Simulation summary

With r2SCAN+rVV10, we obtain for Y2Mn3Te3O18 (space group P321, no. 150) an E_form of -2.00 eV per atom.
With HSE06, we obtain for Ca2(CN2)F2 (space group P-3m1, no. 164) a theoretical E_g of 5.44 eV.
Calculations on Ta2W2As (space group Imm2, no. 44) with r²SCAN (remark: with most of the surface rearranged) yield an elongation of the equilibrium crystal habit of 1, a flatness of the equilibrium crystal shape of 1.67, a Wulff area fraction of the main facet family of 43 %, an area-averaged γ of the equilibrium crystal shape (ECS) of 1.95 J m⁻², an E_f of a 5 nm nanoparticle of 0.114 eV per atom and a sphericity of the equilibrium crystal shape of 0.86.
With r²SCAN, we obtain for the (100) TaCoGe surface (space group F-43m, no. 216) (nonmagnetic calculation) (remark: may be polar) a surface energy σ of 2.97 J m⁻².
With r²SCAN, we obtain for cubic antiperovskite Li3SeF a G of 41 GPa and an elastic modulus of 97 GPa.
With r²SCAN, we obtain for Ni2GaSi3 (space group R3m) a net magnetic moment μ of 0.00 μB/atom.
Calculations on Sr6AlZr2Ge2TaO18 (space group I4/m, no. 87) with r²SCAN yield a volume per atom of 12.2 Å³/atom.
Calculations on YHfSb (space group P4/nmm, no. 129) with r²SCAN yield an E_form of -0.85 eV per atom.